Calculated properties

According to r²SCAN+rVV10, Pt3Rh2Se10 (P-3m1, trigonal) has a Drude plasma energy ħΩ_p of 1.99 eV, a r.m.s. Fermi speed of 3.22 ×10⁵ m/s, an interconnect figure of merit ρλ of 44.8 ×10⁻¹⁶ Ω m², a lowest free-carrier plasma energy of 0.96 eV, a plasma frequency along the direction where it is highest of 2.34 eV and a resistivity scaling figure of merit ρλ for the best axis of 31.9 ×10⁻¹⁶ Ω m². At the r2SCAN level, BrCu3Se2 (Cc, monoclinic) shows a ρ × λ (worst axis) of 21.5 ×10⁻¹⁶ Ω m². According to r²SCAN+U, Fe4MnO8Zn (F-43m, cubic) has an effective valence band density of states (300 K) of 1.1e+20 cm^-3, a spacing between the uppermost valence band and the next one of like spin of 0.00 eV and an E_VBM − E_VBM(opposite spin) of 0.39 eV. According to r2SCAN, Y2RhIrIn4 (Amm2) has an unscreened Drude plasma energy of 4.14 eV, a minimum Drude plasma frequency over polarization directions of 3.89 eV, a lowest plasmon frequency of 12.80 eV, a percentage of solar radiation absorbed by an opaque slab of 44 %, a daylight transmittance of a 10 nm film of 28 % and a width of the hyperbolic region of 0.00 eV.